{"compound": "zinc at the [1-10] tilt Σ11 (113) symmetric coincidence-site-lattice grain boundary in FCC Rh", "system": "1 solute atom per 0.84 nm²", "method": "RPBE", "remark": "the same calculation in r2SCAN missed its lab check", "segregation energy from a substitutional site in bulk Rh (negative if bound) (most stable site) [eV]": -0.13}
{"compound": "Al at the coincidence interface of Rh(111) with Si-terminated 3C-SiC(111)", "system": "one solute atom per 0.75 nm², matched at 4:3 surface cells, rotated by 30°, SiC strained by 0.7% and 0.7%", "method": "PBEsol", "remark": "not checked against measurements; an idealized interface, with no sites tried inside the SiC", "segregation energy from a substitutional site in bulk Rh (negative if bound) (most stable site) [eV]": -0.08}
{"compound": "Mo at the coincidence interface of Rh(111) with Ti-terminated TiN(111)", "system": "one solute atom per 1.00 nm², matched at 16:13 surface cells, rotated by 13.9°, TiN strained by -0.4% and -0.4%", "method": "PBEsol", "remark": "not checked against measurements; an idealized interface, with no sites tried inside the TiN", "segregation energy from a substitutional site in bulk Rh (negative if bound) (most stable site) [eV]": 0.16}